First-principles data

At the MACE-MPA-0 (machine-learned potential) level, AlCo2Ni (space group P4/mmm, no. 123) (remark: without LO-TO splitting) shows a highest optical phonon frequency at Γ of 311 cm-1. At the PBEsol level, YAuO2 (space group R-3m, no. 166) shows a hole effective mass mh* harmonically averaged over directions of 0.523 mₑ, a G_Hill of 28.82 GPa, a polycrystalline Young's modulus (Hill) of 80.33 GPa, an elastic constant C11 of 177.0 GPa and an elastic constant C12 of 68.26 GPa. At the PBEsol level, Cs2PtSSe (space group Imm2) shows an atomic volume of 29.6 Å³ per atom. At the r²SCAN-L level, YRh2B2C (space group I4/mmm, no. 139) shows a formation energy of -0.63 eV atom⁻¹.